DFT results

[r2SCAN+rVV10] H2S adsorbed on the clean GaP(110) surface, adsorbed without dissociation, 0.80/nm²: shortest bond from adsorbate S to surface Ga = 2.48 angstrom, largest change in S-H bond length on adsorption = 0.036 angstrom